DFT results

Cu4Lu4O9 (P21/m) was studied in r²SCAN+U, where its total magnetic moment per atom equals 0.0 μB per atom.
Within r2SCAN, TaAuO4 (P2/c) is found to have a total magnetic moment per atom of 0.0 μB per atom.
Within r2SCAN, Mo4NbN3 (C2/m) is found to have a total magnetic moment per atom of 0.0 μB per atom.
MoNi3O6 (C2) was studied in r²SCAN+U, where its total magnetic moment per atom equals 0.0 μB per atom.
Within r²SCAN+U+rVV10, V2OCl4 (Pnna) is found to have a total magnetic moment per atom of 0.0 μB per atom.
Within HSE06, VO2 (vanadium(IV) oxide) (Cmcm) is found to have a total magnetic moment per atom of 0.0 μB per atom.
Al4RhLaSi2 (I4mm) was studied in r2SCAN, where its total magnetic moment per atom equals 0.0 μB per atom.
Within HSE06, SnCdLu6O12 (R3) is found to have a total magnetic moment per atom of 0.0 μB per atom.
K2Ba3Pd4O8 (Pm) was studied in r2SCAN, where its total magnetic moment per atom equals 0.0 μB per atom.
Within r²SCAN+rVV10, SnS3 (P3121) is found to have a total magnetic moment per atom of 0.0 μB per atom.
Within r2SCAN, Cu3NbS4 (copper niobium sulfide) (I-4) is found to have a total magnetic moment per atom of 0.0 μB per atom.
WSi3 (I4/mmm) was studied in r2SCAN, where its total magnetic moment per atom equals 0.0 μB per atom.